MgPd2Zn in Pm-3m by HSE06 → theoretical electronic band gap 0.0 eV
PdGeS in Pca21 by PET-MAD-S 1.6 (machine-learned potential) → volume per atom 17 A^3/atom
Nb4CO2N in P4/mmm by r²SCAN → E_f -1.3 eV atom⁻¹
Nb3Pd2 in I4/mmm by rMS-RPBEl → E_f -0.3 eV atom⁻¹
AgPt4Zn3 in I4/mmm by LDA → electronic DOS in a window of about ±0.2 eV centered on the Fermi energy 0.273 states/eV per atom
Ti2Fe2Rh2SiAl in P-4m2 by PET-OMat-S (machine-learned potential) → volume per atom 13 A^3/atom
Cu2Se3 in Cmcm, under biaxial strain of +1.6% in the (010) plane by LDA → electronic DOS in a window of about ±0.2 eV centered on the Fermi energy 0.499 states/eV per atom
Na2Pt4SeS5 in Cm by PBEsol (remark: doubtful: two programs disagree under PBEsol) → directionally averaged hole effective mass (harmonic mean) 0.913 m_0
CrFePt6 in P4/mmm, under biaxial strain of +1.6% in the (110) plane by r²SCAN → a-axis length 5.498 Å, c-axis lattice parameter 3.967 Å, mass per unit volume 17.71 g/cc, ⟨d_NN⟩ 2.741 Å, distance from platinum to the closest atom in its first coordination shell 2.734 Å, longest center-to-vertex distance in the Pt coordination polyhedron 2.813 Å
Sc4PtCu2Ga in R-3m by PBEsol → bulk modulus 107 GPa
PtAuO2 in P2/m, uniaxial strain ∥ [001]: -2% by PBEsol → electronic DOS in a window of about ±0.2 eV centered on the Fermi energy 0.395 states/eV per atom, E_strain 2.553 meV per atom, uniaxial stress σ (positive in tension) -2.607 GPa
CuAl3 in Pm-3m by LDA → electronic DOS in a window of about ±0.2 eV centered on the Fermi energy 0.354 states/eV per atom, mean Fermi speed 12.50 10⁵ m/s
Ti4Ni4GeSi3 in Pm, uniaxial strain ∥ [100]: +1% by PBEsol → volume per atom 13 A^3/atom
LaInTeSe in Pm by PET-MAD-S 1.6 (machine-learned potential) → lowest zone-center optical phonon frequency (negative if imaginary) 42.37 cm^-1
HfRh4Zn2Si in P4/mmm by PBEsol → C33 276.9 GPa, C44 100.0 GPa, Poisson's ratio (Voigt–Reuss–Hill average) 0.326, polycrystalline longitudinal sound velocity 5.440 km s⁻¹, transverse acoustic velocity v_T in polycrystalline form 2.766 km s⁻¹, Debye temperature from elastic constants 385.2 K
GeSc2Te4 in R3m by rev-vdW-DF2 → E_f -0.9 eV atom⁻¹